Calculated properties

When CH2C_ads on cobalt (0001) is calculated with optB88-vdW//rev-vdW-DF2 (remark: the same calculation in rev-vdW-DF2 missed its lab check), the formation energy w.r.t. CH4(g) + H2(g) is 2.05 eV.